- Tm3Pt4 (R-3): DFT (r2SCAN) formation energy -1.40 eV/atom
- TaOIBrCl (C2/m, monoclinic): r2SCAN+rVV10 formation energy -1.66 eV/atom
- MgRh₂Te (P4/mmm, tetragonal): DFT (r2SCAN) formation energy -0.36 eV/atom
- In₂Sn₂Bi (P3̄m1, trigonal): r2SCAN+rVV10 formation energy 0.12 eV/atom
- PtRuO₄ (I4₁md, tetragonal): DFT (r2SCAN) formation energy -0.93 eV/atom
- Mg3P2 (P42/nmc): DFT (r2SCAN) formation energy -0.80 eV/atom; vs observed: Mg3P2 (Ia-3): formation enthalpy -464 kJ/mol (298 K)
- FeScF₆ (Fm3̄m, cubic): r2SCAN+U formation energy -3.44 eV/atom
- CsNpPuCl₆ (C2/c, monoclinic): r2SCAN+rVV10 formation energy -2.36 eV/atom
- RhPt₅In₂ (Pbam, orthorhombic): DFT (r2SCAN) formation energy -0.39 eV/atom
- RbPd₂S₃ (R3̄m, rhombohedral): DFT (r2SCAN) formation energy -0.73 eV/atom
- HfCo2Sn2 (Pmmn): DFT (r2SCAN) formation energy -0.22 eV/atom
- Y₂NbPt₃Ge₄ (P4̄m2, tetragonal): DFT (r2SCAN) formation energy -0.85 eV/atom
- Gd₃Ru₂Ge₃ (Cmcm, orthorhombic): DFT (r2SCAN) formation energy -0.78 eV/atom
- Na₃PaNp₂S₆ (C2/m, monoclinic): DFT (r2SCAN) formation energy -1.85 eV/atom
- TlYCl₆ (R3̄, rhombohedral): r2SCAN+rVV10 formation energy -1.78 eV/atom
- RbLaTa2O7 (P4/mmm): DFT (r2SCAN) formation energy -3.21 eV/atom
- Hf2NbVGe2 (Immm): DFT (r2SCAN) formation energy -0.69 eV/atom
- lithium tetrachloroiodate (LiICl₄) (P2₁/c, monoclinic): r2SCAN+rVV10 formation energy -0.91 eV/atom
- Ca₅Ag₂Au₂ (Cmce, orthorhombic): DFT (r2SCAN) formation energy -0.51 eV/atom
- MgNiAl₂ (Cmcm, orthorhombic): DFT (r2SCAN) formation energy -0.37 eV/atom
- CrNiPdPt (I4̄m2, tetragonal): DFT (r2SCAN) formation energy -0.19 eV/atom
- MgNi₁₄Ir (Amm2, orthorhombic): DFT (r2SCAN) formation energy 0.02 eV/atom
- C₁₀H₈F₃NO₃S (P2₁, monoclinic): r2SCAN+rVV10 formation energy -0.46 eV/atom
- Zr2AgC (Cmcm): DFT (r2SCAN) formation energy -0.58 eV/atom